Computed values

Q: What does LDA give for ReVMo2S8 (#25) (-1.2% isotropic strain within the (010) plane)?
A: The average DOS within approximately ±0.4 eV of the Fermi level is 0.388 states/eV per atom.

Q: What does PBE+D3(BJ) give for ordered Hf0.2Ti0.8Se2 (#164) (uniaxially strained by +1.5% along [1-100])?
A: The average DOS within approximately ±0.4 eV of the Fermi level is 0.296 states/eV per atom, the E(ε) − E(0) is 1.498 meV per atom and the uniaxial stress (tension positive) is 1.584 GPa.

Task: estimate the PBEsol result for SnSi7C5Ge3 (#6).
Answer: average DOS within approximately ±0.4 eV of the Fermi level 0.202 states/eV per atom

Task: estimate the MS2 result for W5Si3 (#140) (uniaxially strained by +2% along [001]).
Answer: average DOS within approximately ±0.4 eV of the Fermi level 0.570 states/eV per atom